DFT results

| Formula | Space group | Functional | Density of electronic states g(E) within roughly 0.2 eV on either side of the Fermi level [states/eV per atom] |
|---|---|---|---|
| tetragonal RuRh₄Ga₅ | No. 123 | optB88-vdW | 0.281 |